{"compound": "amorphous mixed oxide of indium, gallium and zinc in the atomic proportions 1:4:1", "system": "O atom (of those within 4 Å) whose 1s level changes most at an O vacancy holding one H (charge +1)", "method": "HSE06 ΔSCF on r2SCAN geometries", "remark": "not checked against measurements; a learned potential made the glass; some sites include a lasting rearrangement of the glass", "1σ width of the O 1s core-level shift (CLS) distribution for 24 sites [eV]": 0.49}
{"compound": "amorphous mixed oxide of indium, gallium and zinc in the atomic proportions 2:1:3", "system": "hydroxyl's O at interstitial H (charge +1)", "method": "LAK ΔSCF on r2SCAN geometries", "remark": "a learned potential made the glass; some sites include a lasting rearrangement of the glass", "1σ width of the O 1s core-level shift (CLS) distribution for 29 sites [eV]": 0.39}